Gd2SeS (R-3m) by SevenNet-l3i5 (machine-learned potential) -> formation energy -1.98 eV atom⁻¹
MgCdZnS3 (P3m1) by PBEsol+D3 -> formation energy -1.00 eV atom⁻¹
hexagonal NiSe by SevenNet-l3i5 (machine-learned potential) -> formation energy -0.24 eV atom⁻¹ [experiment: NiSe (phase not stated): formation enthalpy = -0.306 eV/atom (298 K)]
AlB3N4 (Amm2) by MACE-MPA-0 (machine-learned potential) (remark: doubtful: it includes the strain energy of another functional's geometry) -> formation energy -0.91 eV atom⁻¹
Ti2V2Si3Ge (Pm) by PET-MAD-S 1.6 (machine-learned potential) -> formation energy -0.54 eV atom⁻¹
Ru3Rh2NiAl6 (Immm) by PBE -> formation energy -0.85 eV atom⁻¹
Ga3As2Sb (C222) by RPBE+D3 (remark: doubtful: it includes the strain energy of another functional's geometry) -> formation energy -0.28 eV atom⁻¹
SrPbH4 (P4/nmm) by r2SCAN+D3(BJ) -> formation energy -0.20 eV atom⁻¹
InPGe (P6_3/mmc) by PBEsol -> formation energy 0.28 eV atom⁻¹
MgZnSe2 (P3m1), P3m1-type order, 12% pairs of dissimilar atoms by MACE-MPA-0+D3(BJ) (machine-learned potential) -> formation energy -0.96 eV atom⁻¹
CoNi3Si8 (R-3m) by PBE -> formation energy -0.40 eV atom⁻¹
AgInS2 (I4/mcm) by WC -> formation energy -0.27 eV atom⁻¹
DyCo5Ni4Ge4 (I4/mcm) by PBE -> formation energy -0.32 eV atom⁻¹
CaZn3S3Se (P3m1) by PET-OMat-S (machine-learned potential) -> formation energy -1.00 eV atom⁻¹
Na2BaNBr (P4/mmm) by PET-OMat-S (machine-learned potential) -> formation energy -0.70 eV atom⁻¹
Ba2HfPbO6 (P4/mmm) by LDA (remark: doubtful: it includes the strain energy of another functional's geometry) -> formation energy -2.87 eV atom⁻¹